{"compound": "amorphous SiO2 surface with an OH density of 4.1 nm⁻²", "system": "reaction O-H* + Ti(NMe2)4 → O-Ti(NMe2)3* + HNMe2 (Ti(NMe2)4 = tetrakis(dimethylamido)titanium) at a full inhibitor layer of acetic acid (bound by AcOH + OH* → C2H3O2* + H2O; 3.4 per nm²), less one molecule per cell,, 1.45 nm² cell, gas at 10 Pa", "method": "transition-state theory on HSE06-D3(BJ)//r2SCAN+rVV10", "remark": "not checked against measurements; from a constrained structure, not a true saddle; one patch of a glass that a learned potential made; the slab has a lower form; with estimated vibrations", "Arrhenius activation energy referenced to the adsorbed state at 250 °C [eV]": 0.15, "log k (base 10, k in s⁻¹) for the surface reaction from the adsorbed state at 250 °C": 8.3, "log10 kr (reverse reaction, kr in s⁻¹) at 250 °C": 4.8, "log10 γ (γ = reaction probability per collision) at 250 °C": -3.3}